{"compound": "Ag₃Co₃Sb₂", "space_group": "P4mm", "method": "r2SCAN", "density of states N(E) averaged over approximately E_F ± 0.2 eV [states/eV per atom]": 0.529, "spin polarization around the Fermi energy [%]": -55.76, "maximum local spin moment [μB]": 2.038}
{"compound": "NiRbPO₄", "space_group": "Pna2₁", "method": "PBE+U", "cell length a [Å]": 8.995, "unit-cell edge length b [Å]": 9.251, "c-axis length [Å]": 5.361}
{"compound": "TiSn3Se8", "space_group": "R-3m", "system": "on the lattice of TiSn3S8", "method": "r2SCAN", "mean nearest-neighbor separation [Å]": 2.596, "average distance from the Se site to its 3 nearest neighbors [Å]": 2.632}
{"compound": "BaCaZr2O6", "space_group": "Cmmm", "method": "r2SCAN+rVV10", "theoretical minimum direct band gap [eV]": 3.872}
{"compound": "Ga2Al4As3Sb3", "space_group": "Cm", "system": "+1.5% biaxial strain in the (100) plane", "method": "PBEsol", "mean atomic volume [Å³ per atom]": 26.2}
{"compound": "SrRuO3", "space_group": "Imma", "method": "PBE", "cell length a [Å]": 5.573, "unit-cell edge length b [Å]": 7.885, "c-axis length [Å]": 5.667, "D_calc [g/cm³]": 6.313, "mean nearest-neighbor separation [Å]": 2.103, "experimental value": "SrRuO3 (orthorhombic, Pnma): density 6.484 g/cm³"}
{"compound": "D03 GaMn₃", "method": "PBE", "remark": "not the ground state", "mean atomic volume [Å³ per atom]": 11.9}
{"compound": "In2PSb", "space_group": "R3m", "system": "at 4 GPa", "method": "PBE", "mean atomic volume [Å³ per atom]": 29.3}